With RPBE on rescaled r²SCAN geometries, we obtain for a free-standing 0.61 nm diameter [110] nanowire of ZrN (space group Fm-3m) (8 atoms per repeat, as Zr4N4) (remark: this method missed its lab check on elements' work functions; counted from a Fermi level inside its gap) a work function of 3.15 eV.
With rev-vdW-DF2//r²SCAN+rVV10, we obtain for initially bare Cu(111), after adsorbing 18.2 O per nm² (0.66 nm² cell) (remark: a rebuilt layer, which a real surface needn't reach; r2SCAN+rVV10 missed its lab check on level shifts; r2SCAN+rVV10's magnetism here may be an artefact) a work function of 5.27 eV and a change in surface work function compared with the surface before modification of 0.21 eV.
With rev-vdW-DF2//r²SCAN+rVV10, we obtain for Br adsorbed on clean Au(100), coverage 0.7 nm⁻² (lateral cell area of 1.34 nm²) (remark: r2SCAN+rVV10 missed its lab check on level shifts) a work function of 5.44 eV and a change in surface work function compared with the surface before modification of 0.13 eV.
With r²SCAN+rVV10, we obtain for a rhodium film strained to the in-plane lattice constant of bare TiN(100) (2-ML overlayer) a work function of 4.44 eV, a shortest distance between the first layer and substrate N atoms of 2.06 Å, a first-layer Bader charge per atom of -0.15 e, an absolute Hirshfeld spin moment per atom of the top layer of 1.53 μ_B and a surface d-band center vs. E$_F$, top layer of -1.90 eV.
Calculations on Cl adsorbed on clean Ag(111), coverage 13.9 nm⁻² (lateral cell area of 0.86 nm²) with r²SCAN+rVV10 (remark: a rebuilt layer, which a real surface needn't reach; this method missed its lab check on level shifts) yield a work function of 5.96 eV and a change in surface work function compared with the surface before modification of 1.45 eV.
With r2SCAN, we obtain for a free-standing 0.98 nm diameter [110] nanowire of RhAl (space group Pm-3m) (24 atoms per repeat, as Al12Rh12) (remark: this method missed its lab check on elements' work functions) a work function of 4.47 eV.
With r²SCAN+rVV10, we obtain for free-standing graphene with a single C vacancy, at 4% biaxial tension (in a periodic sheet of 71 atoms) a work function of 4.65 eV.
Calculations on an adlayer of Cp on Si-terminated tetragonal WSi2(112) (simulation cell of 1.24 nm² in the surface plane) with rev-vdW-DF2 yield a work function at an adsorbate density of 0.8 nm⁻² of 4.30 eV, a mean atoms-in-molecules (Bader) net charge per adsorbate at 0.8 per square nanometre of -1.59 e, a work function at an adsorbate density of 1.6 nm⁻² of 4.39 eV, a mean atoms-in-molecules (Bader) net charge per adsorbate at 1.6 per square nanometre of -1.11 e, a work function at an adsorbate density of 2.4 nm⁻² of 4.48 eV and a mean atoms-in-molecules (Bader) net charge per adsorbate at 2.4 per square nanometre of -0.95 e.
Calculations on a freestanding 2.95 nm (110) film of ruthenium aluminide (RuAl) (space group Pm$\bar{3}$m, #221) (thickness of 14 atomic planes) with r2SCAN (remark: this method missed its lab check on elements' work functions; magnetic here, unlike the bulk, perhaps spuriously) yield a work function of 4.81 eV.
With rev-vdW-DF2, we obtain for Cp adsorbates on TaSi$_2$(10$\bar{1}$2) with Si termination (simulation cell of 1.53 nm² in the surface plane) a work function at an adsorbate density of 2.6 nm⁻² of 4.10 eV, a mean atoms-in-molecules (Bader) net charge per adsorbate at 2.6 per square nanometre of -0.65 e, a work function at an adsorbate density of 3.3 nm⁻² of 3.96 eV, a mean atoms-in-molecules (Bader) net charge per adsorbate at 3.3 per square nanometre of -0.66 e, a work function at an adsorbate density of 3.9 nm⁻² of 4.16 eV and a mean atoms-in-molecules (Bader) net charge per adsorbate at 3.9 per square nanometre of -0.76 e.
With r²SCAN+rVV10, we obtain for O adsorbed on clean Ru(10$\bar{1}$0), coverage 6.5 nm⁻² (lateral cell area of 0.92 nm²) (remark: r2SCAN+rVV10's magnetism here may be an artefact; this method missed its lab check on level shifts) a work function of 5.68 eV and a change in surface work function compared with the surface before modification of 0.82 eV.
With rev-vdW-DF2//r²SCAN+rVV10, we obtain for hydrogen-modified NiSi(010) (initially bare, 3.5 adsorbed H/nm², Pnma indexing with b as the smallest lattice constant) (lateral cell area of 1.13 nm²) (remark: the starting surface has a lower form) a work function of 5.00 eV and a change in surface work function compared with the surface before modification of 0.13 eV.